First-principles data

r2SCAN+rVV10//rev-vdW-DF2 gives the dissociation of adsorbed Si3H8 into adsorbed SiH3SiH2 and SiH3 on the Si-terminated CoSi2(111) surface (remark: the same calculation in rev-vdW-DF2 missed its lab check) a TS energy vs. gas-phase reactant of 0.24 eV.
r2SCAN + spin-orbit coupling + Boltzmann transport with a constant mean free path predicts that Hf1 Rh1 Sn1 in P-62m (after r2SCAN structural relaxation) (remark: not checked against measurements) has an orbital MR (B ⊥ I, Bλ = 100 T nm, three-axis average) of 1.4 %, an orbital MR (B ⊥ I, Bλ = 1000 T nm, three-axis average) of 65 %, an orbital Δρ/ρ (B ∥ I, three-axis average, Bℓ = 100 T nm) of 0.90 % and an orbital Δρ/ρ (B ∥ I, three-axis average, Bℓ = 1000 T nm) of 36 %.
r²SCAN predicts that Ag diffusion along the Σ5(210)[001] STGB in fcc Cu (remark: this method missed its lab check) has a ΔE for moving the solute from its most stable bulk Cu site to the segregation site (negative = downhill) of -0.59 eV.
harmonic transition-state theory on rev-vdW-DF2 gives the surface reaction CH2C_ads → CH2_ads + C_ads over Ru(10-11) (remark: this method missed its lab check on barriers) a log10 k_fwd (s⁻¹) at 200 °C of 2.4, a log10 k_fwd (s⁻¹) at 300 °C of 4.3, a log10 k_fwd (s⁻¹) at 400 °C of 5.7 and a log₁₀(k_−1/s⁻¹), reverse step, per site with θ = 1 for each reacting adsorbate, T = 300 °C of -0.3.
r²SCAN gives InP (F-43m) with Cd replacing 3.12% of the In atoms (6.1×10²⁰ cm⁻³) (without spin-orbit coupling, r2SCAN+rVV10 cell size and shape kept as before doping, periodically spaced neutral dopants) (remark: not checked against measurements) a free holes per dopant of 1.
HSE predicts that H_i in amorphous InGaZnO4 with a low mass density of 5.53 g/cm³ (sample-averaged, EF = CBM, ½H2 reference) (remark: a learned potential made the glass; not checked against measurements) has a minimum formation energy among the sites for charge +1 of -1.01 eV and an E_form at the most stable site (q = -1, hydride only for q = -1) of 0.45 eV.
rev-vdW-DF2 predicts that the reaction Al(CH3)Cl* → AlCl* + CH3* on Al/Rh-terminated RhAl(110) (remark: this method puts whole depositions too far uphill) has a reaction energy relative to isolated adsorbed species, without coadsorbate interactions of 0.04 eV.
HSE06 + one-dimensional multiphonon theory gives an iron interstitial (Fe_i) in β-Si3N4 in P63/m (spin-polarized, total moment 3 μB at charge state +1 and 2 μB at charge state 0) (remark: other routes probably dominate; such values missed their lab check badly, and real capture can be far faster) a direct multiphonon electron capture cross-section at 300 K, charge state +1 of 6.3e-19 cm², a direct multiphonon electron capture cross-section at 150 K, charge state +1 of 1.1e-18 cm², a direct multiphonon electron capture cross-section at 450 K, charge state +1 of 5.1e-19 cm², an electron trapping coefficient at 300 K via direct multiphonon emission, trap charge state +1 prior to capture of 8.7e-12 cm³/s and an apparent activation energy for thermally activated electron capture, from σn(T) near 300 K, capture at charge +1 of -0.02 eV.
CCSD(T)//ωB97X-D3(BJ) gives the ionizing collision of an electron with a free HfF4 molecule producing HfF3 + F⁺ + 2e (remark: not checked against measurements) a thermodynamic threshold energy at 0 K of 24.28 eV.
r2SCAN-D4//ωB97X-D3(BJ) predicts that gaseous Ni(dmamp)2 (name: bis(1-dimethylamino-2-methyl-2-propoxo)nickel) has a triplet energy relative to the singlet (without ZPE) of 0.26 eV.
rev-vdW-DF2 predicts that SiC adsorbed on Co/Si-terminated CoSi(100) has a nearest surface Si distance from adsorbate C of 1.80 Å, a nearest surface Co distance from adsorbate C of 2.10 Å, a nearest surface Co distance from adsorbate Si of 2.25 Å, a nearest-neighbor distance from adsorbate Si to surface Si of 2.70 Å and a d_C–Si of the adsorbed species of 1.86 Å.
RPBE//r2SCAN+rVV10 predicts that the reaction Ga* + 3 F* + 2 Si(CH3)3(OCH3)(g) → Ga vacancy + GaF(OCH3)2(g) + 2 SiF(CH3)3(g) at a top Ga atom (originally bonded to 5 F) on fivefold-coordinated site on GaF3(01-12) (2.01 nm² supercell) (remark: r2SCAN+rVV10 missed its lab check on which materials etch) has an overall energy of reaction per atom etched of 1.62 eV.
r2SCAN + spin-orbit coupling + Boltzmann transport predicts that ThCr2Si2-type YIr2Si2 (remark: the same calculation in r2SCAN missed its lab check) has a ρa(295 K), phonon-limited of 26.4 μΩ-cm, a phonon-limited electrical resistivity along c at 295 K of 11.8 μΩ-cm and a directionally averaged electron-phonon resistivity at 295 K of 18.7 μΩ-cm.
r2SCAN+rVV10 gives the reaction N-AlMe(OiPr)* + H → N-Al(OiPr)* + CH4 (ligand's removal by a hydrogen atom; following N-H* + AlMe2(OiPr) → N-AlMe(OiPr)* + CH4; the grafted Al is bonded to one N and one NH2 of the surface) on AlN(10-10), with one NH2 on each top Al and one H on each top N (0.93 nm² cell) a R(H-C) in the transition-state geometry, new bond of 1.52 Å, a R(Al-C) in the transition-state geometry, bond broken of 2.24 Å and a lower bound on the size of the imaginary frequency along the reaction coordinate at the TS of 1020 1/cm.
r2SCAN + Boltzmann transport with a constant relaxation time gives In1 S2 Ta1 in P-6m2 (after r2SCAN structural relaxation) (remark: this method missed its lab check on Hall coefficients for a constant mean free path; a component's sign depends on the scattering that is assumed; so anisotropic that a polycrystal's value can lie far from the mean) an initial slope dρ_H/dB of the ordinary Hall resistivity for B ∥ a at 295 K (negative if electron-like) of 3.57 ×10⁻¹⁰ m³/C, an ordinary Hall coefficient R0 in the low-field limit (T = 295 K, H ∥ c, negative for electrons) of 0.852 ×10⁻¹⁰ m³/C and a direction-averaged ordinary low-field Hall coefficient RH at 295 K (negative for electrons) of 2.67 ×10⁻¹⁰ m³/C.
r2SCAN+rVV10 gives the reaction SiHCl3(g) → SiHCl2* + Cl* (dissociative adsorption) at the two atoms of one dimer (bare Si and bare Si) on otherwise hydrogen-terminated silicon (001)-(2×1) with one antimony atom in the nearest equivalent top site not bonded to the reaction site (no H on Sb, 2.36 nm² surface cell) (remark: this method missed its lab check on barriers) a barrier height referenced to the adsorbed state of 0.18 eV, an apparent barrier referenced to separated reactants of -0.21 eV, an Ea,rev of 2.23 eV and an energetic span δE, max(Ej − Ei) with state j after state i of 0.18 eV.
rev-vdW-DF2 gives SiH2OC(CH3)(CHC(CH3)(O)) adsorbed on Sc/Si-terminated ScSi(010) (axes c < a < b) (remark: the program warned about an electronic state) a q_ads (Bader) of -1.96 e, a Δφ on adsorption at 1.16 nm² per adsorbate of 0.53 eV and a top harmonic vibrational frequency of the adsorbed species of 3056 1/cm.
HSE gives a carbon interstitial (C_i) in zinc-blende Si0.5Ge0.5 (an ordered alloy, charge +1, spin 1/2, about C2v symmetry, nucleus: Si with 4 Ge at 2.38 to 2.40 Å, 6.94 Å from the atom with the most spin, mean of 4 alike) (remark: sensitive to the k-mesh) a net spin within the atom's Voronoi cell of 0.003 electrons.
HISS gives a hydrogen–zirconium defect pair (H_i–Zr_Hf) in baddeleyite-type HfO2 (total magnetization (μB): 1 for q = 0, 0 for q = -1, metastable minimum for q = 0) (remark: one charge is never the lowest (negative U)) a configuration coordinate displacement ΔQ for the 0/-1 transition of 3.25 amu^½ Å and a largest atomic displacement between the 0 and -1 charge states of 0.62 Å.
ωB97M-V/SMD//B3LYP-D4 gives the third intermediate in the aqueous cleavage of the Si-N bond of Si(NH2)2F-NH2 (a cluster model of silicon nitride) by water (helped by H3PO4) (3 further explicit waters, etchant at 1 mol/L, associative path; at this point: adduct) a Si-N WBO (bond to leaving group) of 0.45, a charge of the central Si in Knizia's intrinsic atomic orbital scheme of 1.85 e, an IAO partial charge of the leaving nitrogen atom of -0.76 e and a WBI of the newly formed Si–O bond of 0.76.
transition-state theory on rev-vdW-DF2//r2SCAN+rVV10 predicts that the reaction [C4H9O3P]H* + MoCl5 → [C4H9O3P]MoCl4* + HCl at a full inhibitor layer of butylphosphonic acid (bound by BuPO3H2 + OH* → PC4H10O3* + H2O; 1.4 per nm²), less one molecule per cell, on amorphous WO3 with 4.1 OH per nm² (a model of tungsten's native oxide) (1.46 nm² cell, gas at 10 Pa) (remark: not checked against measurements; from a constrained structure, not a true saddle; one patch of a glass that a learned potential made; the true top may be higher; with estimated vibrations) has a log10 of the site-normalized net reaction rate in s⁻¹ at 250 °C, with competing channels neglected of 1.5, a log10 of the site-normalized net reaction rate in s⁻¹ at 400 °C, with competing channels neglected of 0.9 and a log10 of the site-normalized net reaction rate in s⁻¹ at 550 °C, with competing channels neglected of 0.6.
PBE0-D3(BJ)//ωB97X-D3(BJ) gives the gas-phase dissociative electron attachment e⁻ + InH2(NEtMe) → InH(NEtMe) + H⁻ (remark: not checked against measurements) a thermodynamic threshold energy at 0 K of 2.32 eV.
r2SCAN+rVV10 predicts that the ligand transfer O* + NbF5 → O-NbF4* + F*, which hands F to a top Cu atom (originally bonded to 1 O) on bare Cu2O(111) surface (1.24 nm² supercell) has an interatomic F-Cu distance in the activated complex (bond made by the reaction) of 1.79 Å, an interatomic Nb-O distance in the activated complex (bond made by the reaction) of 1.80 Å, an interatomic Nb-F distance in the activated complex (bond cleaved by the reaction) of 2.93 Å and a lower bound on the barrier's imaginary frequency along the reaction coordinate at the transition state of 33 1/cm.
HISS gives missing O atom near the interface of amorphous ZrO2 with amorphous Al2O3 (at a depth of 4.2 Å in amorphous ZrO2 from interface 1, 3-fold coordinated by Zr) (remark: one site in one model; shallow levels aren't counted; a nearby site is lower; a lower state of another sort isn't counted; a lower structure may be missing) a stable charge state at the a-ZrO2 VBM of 2 e and an equilibrium defect charge in the n-type limit, EF = EC of amorphous ZrO2 of -2 e.